Simulation summary

r2SCAN+rVV10//rev-vdW-DF2 run on reaction Ir(acac)(CO)2* + H* → Ir(CO)2* + Hacac* on Ir(100), Hacac: acetylacetone (enol), acac: acetylacetonate (remark: the same calculation in rev-vdW-DF2 missed its lab check; the saddle is only one stage's, and another may be higher; DFT didn't follow the whole path) finished: E_act vs. separately adsorbed reactants = 1.05 eV
rev-vdW-DF2 run on the reaction Ru(MeCp)2* + O* → Ru(MeCp)* + cyclo[C(CH3)(O)CHCHCHCH]* on Ru(0001) precovered with 7.5 O per nm², 1.59 nm² cell (remark: this method missed its lab check on clean surfaces' barriers; only an estimate, as no saddle converged) finished: E_act vs. separately adsorbed reactants = 2.31 eV
RPBE//rev-vdW-DF2 run on reaction Ti(N(CH3)2)2Cl2* + Si* → Ti(N(CH3)2)2Cl* + SiCl* on Si-terminated C49-TiSi2(021) (axes a < c < b) finished: E_act vs. separately adsorbed reactants = 0.55 eV
r2SCAN+rVV10//rev-vdW-DF2 run on reaction step from WF6* and SiH3* to WF5* and SiH3F* on the W(110) facet (remark: the same calculation in rev-vdW-DF2 missed its lab check; an adsorbed state has a lower form, perhaps behind a barrier; DFT didn't follow the whole path; the top lies below the separated reactants or products) finished: E_act vs. separately adsorbed reactants = -0.04 eV
rev-vdW-DF2 run on the reaction AlCl* + H* → Al* + HCl* on Al/Cu-terminated θ-CuAl2(101) (remark: this method missed its lab check) finished: E_act vs. separately adsorbed reactants = 1.67 eV
rev-vdW-DF2 run on step in which adsorbed Rh(CH2CHCH2)(CO)2 and adsorbed H react to give adsorbed Rh(CO)2 and adsorbed CH3CHCH2 on Rh(100) (remark: this method missed its lab check; the saddle is only one stage's, and another may be higher; DFT didn't follow the whole path) finished: E_act vs. separately adsorbed reactants = 0.79 eV
optB88-vdW//rev-vdW-DF2 run on surface step MoOCl4* + Si* → MoOCl3* + SiCl* on an Mo(321) slab carrying 5.4 preadsorbed Si atoms per nm², 1.11 nm² cell (remark: the same calculation in rev-vdW-DF2 missed its lab check on clean surfaces' barriers; it may split as it lands; a lower minimum lies just before the saddle; only an estimate, as no saddle converged; the top lies below the separated reactants or products) finished: E_act vs. separately adsorbed reactants = -0.02 eV
rev-vdW-DF2 run on reaction dmap* + HI* → Hdmap* + I* on Cu(111), Hdmap: 1-dimethylamino-2-propanol, dmap: 1-dimethylamino-2-propoxide (remark: this method missed its lab check; a lower path, on which other bonds change too, may exist) finished: E_act vs. separately adsorbed reactants = 0.41 eV
r2SCAN+rVV10//rev-vdW-DF2 run on the reaction ZrF4* + Al* → ZrF3* + AlF* on Al-terminated D023-ZrAl3(110) (remark: the same calculation in rev-vdW-DF2 missed its lab check; the saddle is only one stage's, and another may be higher; DFT didn't follow the whole path) finished: E_act vs. separately adsorbed reactants = 1.37 eV
RPBE//rev-vdW-DF2 run on reaction RuF5* + H* → RuF4* + HF* on Ru/Si-terminated CsCl-type RuSi(110) precovered with 10.3 H per nm², 0.97 nm² cell (remark: the layer rearranges into a higher form than its reference, and a lower one may exist; it may split as it lands; an adsorbed state may be short-lived; the barrier may be far too high, as the path may not begin at the reactant's lowest pose; the surface itself rearranges; a lower path, on which other bonds change too, may exist) finished: E_act vs. separately adsorbed reactants = 2.74 eV
rev-vdW-DF2 run on reaction Ti(CH3)Cl3* + Al* → Ti(CH3)Cl2* + AlCl* on Al-terminated γ-TiAl(110) precovered with 17.5 Al per nm², 1.37 nm² cell (remark: this method missed its lab check on clean surfaces' barriers; only an estimate, as no saddle converged; the top lies below the separated reactants or products) finished: E_act vs. separately adsorbed reactants = -0.05 eV
rev-vdW-DF2 run on reaction Hf(MeCp)* + H* → Hf* + MeCpH* on Si-terminated HfSi(210) (axes b < c < a), MeCpH: 1-methylcyclopentadiene (remark: this method missed its lab check; only an estimate, as no saddle converged) finished: E_act vs. separately adsorbed reactants = 2.82 eV
optB88-vdW//rev-vdW-DF2 run on the reaction RuCl4* + H* → RuCl3* + HCl* on Al/Ru-terminated RuAl(110) (remark: the same calculation in rev-vdW-DF2 missed its lab check; only an estimate, as no saddle converged) finished: E_act vs. separately adsorbed reactants = 2.35 eV
RPBE//rev-vdW-DF2 run on reaction HfNF* + H* → HfN* + HF* on Hf/N-terminated HfN(100) (remark: freeing the products takes more than this barrier; a lower minimum lies just before the saddle; only an estimate, as no saddle converged; a reactant or product has no intact minimum) finished: E_act vs. separately adsorbed reactants = 2.75 eV
RPBE//rev-vdW-DF2 run on Ni(tmeda)Cl2* + Al(C2H5)2* → Ni(tmeda)Cl* + Al(C2H5)2Cl* on Al-terminated NiAl(100), tmeda: tetramethylethylenediamine (remark: further bonds break past the saddle) finished: E_act vs. separately adsorbed reactants = 0.52 eV
r2SCAN+rVV10//rev-vdW-DF2 run on reaction Rh(CH2CHCH2)(CO)2* + H* → Rh(CO)2* + CH3CHCH2* on Al/Rh-terminated RhAl(110) precovered with 7.9 H per nm², 1.01 nm² cell (remark: the same calculation in rev-vdW-DF2 missed its lab check on clean surfaces' barriers; the barrier may be too low, as DFT didn't follow the whole path; DFT didn't follow the whole path) finished: E_act vs. separately adsorbed reactants = 0.89 eV